DFT results

compound  symmetry  functional  low-frequency dielectric constant
Sr6GeO8  Fm-3m, No. 225  DFT-r2SCAN  14.2
Ba3W2O9  R-3c, No. 167  DFT-r2SCAN  17.5
LaIn(AsO4)2  I-4, No. 82  DFT-r2SCAN  17.5
Na2MgCl4  Pbam, No. 55  DFT-r2SCAN  6.9